r²SCAN+rVV10 predicts that the etch step (*O)2SiF2 + ClF3(g) → (*O)SiF3 + *OClF2 (ClF3 breaking the Si-O back bond; once the site has reacted with 1 HF) on amorphous SiO$_{2}$ with an areal fluorine density of 4.1 atoms/nm² (Si center, neighbors before reaction F (1.56 Å), F (1.57 Å), O (1.60 Å) and O (1.60 Å), scission of the 1.60 Å bond, 1.45 nm² cell) (remark: this method missed its lab check on barriers; a lower path may exist; one patch of a glass that a learned potential made; one site of one small amorphous model; the surface is metastable, as it has a lower form) has an activation barrier (from the adsorbed state) of 0.66 eV, a transition-state energy (relative to the separated reactants) of 0.18 eV, a reverse barrier of 0.62 eV and an overall barrier (largest rise from any state to a later one) of 0.66 eV.
RPBE//r²SCAN+rVV10 predicts that the etch step (*Ge)2(*GeH)Ge(NH2) + H2O(g) → (*Ge)2Ge(NH2)(OH) + *GeH2 (H2O breaking the Ge-Ge dimer bond) on H-terminated Ge(100)-(2×1) (one H per dimer atom) (cell area 1.28 nm²) (remark: r2SCAN+rVV10 missed its lab check on barriers) has an activation barrier (from the adsorbed state) of 1.30 eV, a transition-state energy (relative to the separated reactants) of 1.23 eV and a reverse barrier of 0.72 eV.